amorphous HfO2 with 6.7 OH per nm², then with OH replaced by F at 6.7 per nm², recoil ejection of HfF from the surface, kick along the outward normal to the group HfF as a whole, which has 2 Hf-O and 3 Hf-F bonds to the surface and whose Hf lies 1.90 Å below the highest atom, 1.19 nm² cell at 0 K
functional: r²SCAN
remark: a learned potential made the glass
⟨d(Hf-O)⟩ to the surface before the kick: 2.02 Å
⟨d(Hf-F)⟩ to the surface before the kick: 2.13 Å
d_Hf–F (intragroup, before kick): 1.90 Å
net Bader charge on the group before the kick: 2.03 e
initial Bader charge of the Hf recoil atom: 2.71 e
mean partial charge from Bader analysis on the fluorine attached to it before momentum transfer: -0.74 e